Computed values

near-interfacial H_i defect in a heterostructure of a-Al2O3 on bixbyite In2O3(001), interface 1, 2.3 Å deep in bixbyite In2O3, binds 1 O when in charge state +1 and 2 In when in charge state -1
functional: r²SCAN
remark: one site in one model; a metastable level in HSE06; its depth differs with its charge; the same calculation in HSE06 missed its lab check
E(0/-1) − E_V in bixbyite In2O3: 0.87 eV